Computed values

Formula & Space group & System & Functional & Remark & Result \\
\hline
clean Si(100)-p(2×2) surface with asymmetric dimers & - & Si atom (in C2H6ClSi; bonded to 2 C and Cl, and to Si of the surface) of reacted SiMe2Cl2 (split into C2H6ClSi (on Si) and Cl (on Si)), coverage = 0.85/nm2 & r2SCAN on r2SCAN+rVV10 geometries & other products may be lower & Bader atomic charge q(Si) in the electronic ground state 2.14 e; Bader charge on core-ionised Si, counting the hole's positive charge 1.07 e; screening electrons gained by the adsorbate with the core hole (Bader count, which overstates charge transfer) 0.84 \\
perovskite-type YAlO3 & - & relaxed to zero stress, Pnma symmetry, referred to the pseudocubic cell with a ≤ b ≤ c & DFT-LDA & the same calculation in r2SCAN+rVV10 missed its lab check & soft-mode frequency ωs in the a direction 233 1/cm; soft-mode frequency along the b axis 240 1/cm; soft-mode frequency along the c axis 240 1/cm; soft-mode share of the a-axis lattice permittivity 0.62; soft-mode fraction of the ionic dielectric constant along b 0.32; relative weight of the soft mode in the phonon part of the permittivity (E ∥ c) 0.32 \\
hexagonal CdSe & - & Sb incorporated on the Se sublattice (Sb_Se) & r2SCAN+rVV10 with HSE06 band edges & spin-orbit coupling matters here, and is left out; a charge may not be stable; may be too deep; this method missed its lab check & (+3/+1) thermodynamic transition level above the valence band edge 0.11 eV; (+3/+1) thermodynamic transition level below the conduction band edge 1.48 eV \\
freestanding ZrO2 membrane with (-111) faces and 6 cation layers, derived from the monoclinic P21/c polymorph & - & bare, defects per 44 Å²: 2 Gd on Zr and 1 V_O, dopant position: cation layer 2 (surface = 1) & r2SCAN+rVV10 & not checked against measurements; the k-mesh can miss a band edge; 4f levels left out & E_vac − E_VBM at the surface closest to the dopants 6.36 eV; IE (face away from the dopants) 6.43 eV; electron affinity of the surface near the dopants 2.75 eV; electron affinity of the far surface 2.82 eV; calculated bandgap (counting any surface states) 3.61 eV \\
a single Ru adatom on W(110) with Sb in a quarter of its top layer & - & - & RPBE & not checked against measurements; the adatom is metastable, as it's lower once it enters or rearranges the surface; the adatom is partly embedded, or the surface buckles under it; the added element's arrangement is assumed & adatom migration barrier for hopping in the most favorable direction 1.199 eV; Ed (hopping, second easiest direction) 1.213 eV; energy barrier for the exchange mechanism with a surface atom 0.119 eV \\
gas-phase reaction GeH2F2 → GeHF2 + H & - & - & ωB97M(2)//PBE0-D3(BJ) & - & bond dissociation enthalpy, ΔH_298 351.8 kJ/mol \\
Ca+Ta co-substituted ZrO2 with the tetragonal P42/nmc structure (cation-site fractions: 3.12% Ca, 6.25% Ta) & - & no applied stress, one SQS realization with cell contents Zr29Ta2CaO64 & r2SCAN+rVV10 & - & O effective coordination number 3.3; average bond distance of O to its bonded neighbors 2.144 Å \\
bare ruthenium (0001) substrate & - & band of the rock of CH3 bonded to Si (mixed with the rock of CH3 bonded to Ru and Si; one mode per cell) at the reacting site before the step Cl* + SiMe3* → SiMe3Cl (earlier: SiMe3Cl dissociates at its bond to Cl), cell area 1.0 nm² & DFT (PBEsol) & such values missed their lab check in r2SCAN+rVV10 & harmonic frequency ω 784 1/cm \\
interstitial H in amorphous Ga-Zn oxide (Ga:Zn = 1:5) & - & mean over samples & HISS + transition-state theory with r2SCAN prefactors & a learned potential made the glass; the activation energy is too high, to judge by measurements & Ea of defect diffusion in charge state +1, 100–400 °C 1.34 eV \\
Gd+Nb co-substituted HfO2 with the tetragonal P42/nmc structure (cation-site fractions: 6.25% Gd, 6.25% Nb) & - & no applied stress, one SQS realization with cell contents Hf28Gd2Nb2O64 & hybrid DFT (HSE06) & the same calculation in r2SCAN+rVV10 missed its lab check; the tetragonal cell is distorted, and is tetragonal only on average; linear only in small fields & mean static relative permittivity at constant strain 39.3; smallest principal component of the clamped static dielectric tensor 20.5; middle principal static relative permittivity at fixed strain 41.8; highest principal static relative permittivity at constant strain 55.8 \\
4H-SiC & P63mc & Te incorporated on the C sublattice (Te_C), 4H phase, neutral defect at the cubic (k) C site, averaged over crystal directions & PBEsol (partly with r2SCAN force constants) + T-matrix and Boltzmann transport & the same calculation in r2SCAN missed its lab check; from a small supercell, whose images affect the defect strongly & lattice thermal conductivity κL (300 K, 1e17 defects/cm³) 419 W m-1 K-1; phonon heat conductivity for 1 × 10¹⁸ defects per cubic centimetre at 300 K 385 W m-1 K-1; lattice thermal conductivity at 300 K for a defect concentration of 1 × 10¹⁹ cm⁻³ 281 W m-1 K-1; phonon thermal conductivity at 300 K and a defect density of 1 × 10²⁰ cm⁻³ 125 W m-1 K-1 \\
O-covered Mo(110) (0.50 ML, threefold sites, 2×1) & - & surface Mo atom (bonded to 2 O and 10 Mo, and to O of the adsorbate; 1.1 Å below the adsorbate-free surface's top heavy atom) beside intact adsorbed benzaldehyde, coverage = 0.89/nm2 & r2SCAN+rVV10 & - & Mo-O bond length (min) 2.05 Å; longest Mo-O bond distance 2.08 Å; shortest Mo-Mo bond distance 2.61 Å; max. Mo-Mo bond distance 3.20 Å; Mo–O bond length to the adsorbate 2.18 Å \\
anatase TiO2:Hf (3 Hf_Ti per 8 f.u.) & - & single SQS, zero stress, space group P2, ideal anatase axes with a ≤ b, single domain at 0 K and constant strain & r2SCAN+rVV10 with PBEsol's Born charges and ε∞ & this method missed its lab check; a very soft mode makes the permittivity uncertain along one axis & average static dielectric constant 93.6; static dielectric constant along a 129; static relative permittivity along the b axis 129; static dielectric constant along c 22.3 \\
P21/c monoclinic HfO2 with 12.5% Al and 6.25% Si cation-site substitution and 3.12% compensating O-site vacancies & - & no applied stress, one SQS realization with cell contents Hf26Al4Si2O62 & DFT (PBEsol) & not checked against measurements & shortest pseudocubic lattice parameter 5.065 Å; intermediate pseudocubic lattice parameter 5.071 Å; maximum pseudocubic lattice parameter 5.286 Å \\
wurtzite GaN & - & Ge incorporated on the N sublattice (Ge_N), μ_tot(q = +5) = 0 μB, μ_tot(q = +4) = 1 μB, q = +4 in a metastable atomic configuration & DFT (r2SCAN) & it has rearranged away from the named sites; the same atoms are lower as another defect; one charge is never the lowest (negative U); an unsure charge correction; such barriers missed their lab check, and real ones can be far lower & classical activation energy for hole capture at charge +4, from the CC diagram 0.31 eV \\
reaction Mo((CH3)3CN)2(N(CH3)2)(NH3)* → Mo((CH3)3CN)2(N(CH3)2)(NH2)* + H* on Mo/N-terminated β-Mo2N(001) & - & - & RPBE//rev-vdW-DF2 & the program warned about an electronic state; only an estimate, as no saddle converged & ETS − EIS, with the adsorbed reactant as initial state 0.70 eV \\